Simulation summary

Task: estimate the r²SCAN result for the (511) surface of Fe2CoIr3 (space group Cmmm).
Answer: surface energy 2.68 J/m^2

Q: What does r²SCAN give for AgGeF3 (space group Pnma, #62)?
A: The net spin moment is 0.00 μB per atom.